Calculated properties

r2SCAN predicts that a-Si0.7K0.3Ox (remark: a learned potential made the glass) has a dielectric constant κ (static) of 5.58.
r2SCAN predicts that a-Al0.57Ti0.37W0.06Ox (remark: a learned potential made the glass) has a dielectric constant κ (static) of 14.3.
r²SCAN with HSE06's shift predicts that a-Si0.68B0.2P0.12Ox (remark: a learned potential made the glass) has a calculated Tauc gap of 8.03 eV and an index of refraction at 633 nm of 1.466.
r²SCAN with HSE06's shift gives amorphous Hf55Si36Ta9 oxide (remark: a learned potential made the glass) a calculated Tauc gap of 5.31 eV and an index of refraction at 633 nm of 1.862.
r²SCAN+rVV10 predicts that amorphous tin indium oxide (Sn0.78In0.22O1.89) (remark: a learned potential made the glass) has a mass per unit volume of 6.495 g/cc, a modulus of elasticity in tension of 116 GPa, an average cation coordination of 5.79, a mean bond length ⟨d⟩ of 2.085 Å and a formation energy per atom (E_form) of -1.73 eV/atom.
r2SCAN predicts that amorphous Ge37As22S25Se16 (remark: a learned potential made the glass) has a dielectric constant κ (static) of 13.1.
r2SCAN predicts that amorphous Fe68Hf20Co12 (remark: a learned potential made the glass) has a mass per unit volume of 9.837 g/cc, a mean number of nearest neighbours of 12.6, a mean bond length ⟨d⟩ of 2.689 Å and a formation energy per atom (E_form) of 0.0158 eV/atom.
r2SCAN predicts that a-Hf0.52Y0.24Ta0.13Ti0.11Ox (remark: a learned potential made the glass) has a dielectric constant κ (static) of 19.0.
r²SCAN+rVV10 predicts that amorphous Zn65Zr25In10 oxide (remark: a learned potential made the glass) has a mass per unit volume of 5.711 g/cc, a modulus of elasticity in tension of 105 GPa, an average cation coordination of 4.88, a mean bond length ⟨d⟩ of 2.054 Å and a formation energy per atom (E_form) of -2.23 eV/atom.
r²SCAN with HSE06's shift predicts that a-Ge–S (31 at.% Ge and 69 at.% S) (remark: a learned potential made the glass) has an index of refraction at 1550 nm of 2.045.
r²SCAN with HSE06's shift gives amorphous Zr61Ti39 oxide (remark: a learned potential made the glass) a calculated Tauc gap of 4.30 eV and an index of refraction at 633 nm of 2.279.
r²SCAN with HSE06's shift predicts that a-Al0.41Si0.3B0.17Sr0.12Ox (remark: a learned potential made the glass) has a calculated Tauc gap of 6.41 eV and an index of refraction at 633 nm of 1.567.